{"compound": "CaF2", "space_group": "Fm-3m", "system": "Au on Ca's site", "method": "r²SCAN", "remark": "the spin is unsure", "no. of unpaired electrons for defect charge +3": 0.0, "no. of unpaired electrons for defect charge 0": 1, "no. of unpaired electrons for defect charge -1": 0.0, "no. of unpaired electrons for defect charge -3": 0.0, "μ_Au in the PAW sphere at defect charge state q = 0 [Bohr magnetons]": 0.68}
{"compound": "amorphous In-Ga oxide (In:Ga = 1:2)", "system": "Ga atom (bonded to 4 O; 3.88 Å from the defect) at interstitial H (charge -1; as a hydroxyl; nearest metals Ga at 2.4 Å, Ga at 2.6 Å, In at 2.7 Å, Ga at 2.9 Å and In at 2.9 Å)", "method": "r²SCAN", "remark": "such values missed their lab check; a learned potential made the glass; metals trap two of the electrons, and in HSE06 such forms are almost never as stable as charge +1; includes a lasting rearrangement of the glass", "C_Q (e²qQ/h) of ⁷¹Ga [MHz]": -16.4, "EFG tensor asymmetry": 0.57}